{"formula": "ThRh3B", "sg": "Pm-3m", "xc": "r2SCAN", "modulus of rigidity [GPa]": 67, "Young modulus [GPa]": 180}
{"formula": "monoclinic HfLi₂O₃", "sg": "C2/c, no. 15", "xc": "r2SCAN", "modulus of rigidity [GPa]": 69.4, "Young modulus [GPa]": 173}
{"formula": "tetragonal BeB₂O₄", "sg": "I4̄, no. 82", "case": "spin polarisation off", "xc": "r2SCAN", "modulus of rigidity [GPa]": 172, "Young modulus [GPa]": 412}
{"formula": "ScIrAl", "sg": "P-62m", "xc": "r2SCAN", "modulus of rigidity [GPa]": 32, "Young modulus [GPa]": 89}
{"formula": "cubic SnGd₃", "sg": "Pm3̄m, no. 221", "xc": "r2SCAN", "modulus of rigidity [GPa]": 32, "Young modulus [GPa]": 80}
{"formula": "orthorhombic Sb₂S₃", "xc": "r2SCAN", "modulus of rigidity [GPa]": 13, "Young modulus [GPa]": 32}
{"formula": "cubic perovskite CsCaBr3", "sg": "Pm-3m", "xc": "r2SCAN+rVV10", "modulus of rigidity [GPa]": 13.7, "Young modulus [GPa]": 35}
{"formula": "tetragonal Al₂Co₂Ba₂F₃", "sg": "P4/nmm, no. 129", "case": "spin polarisation off", "xc": "r2SCAN", "modulus of rigidity [GPa]": 37, "Young modulus [GPa]": 94.9}
{"formula": "monoclinic Al₃BO₆", "sg": "P2₁, no. 4", "xc": "r2SCAN", "modulus of rigidity [GPa]": 146.3, "Young modulus [GPa]": 362}
{"formula": "rhombohedral Rh₃La₂Si", "sg": "R3̄m, no. 166", "case": "spin polarisation off", "xc": "r2SCAN", "modulus of rigidity [GPa]": 37, "Young modulus [GPa]": 102}
{"formula": "tetragonal Al₂NiFe", "sg": "P4/mmm, no. 123", "xc": "r2SCAN", "modulus of rigidity [GPa]": 100, "Young modulus [GPa]": 240}
{"formula": "tetragonal TiPb₂O₆", "sg": "P4₂/mnm, no. 136", "xc": "r2SCAN", "modulus of rigidity [GPa]": 71, "Young modulus [GPa]": 187}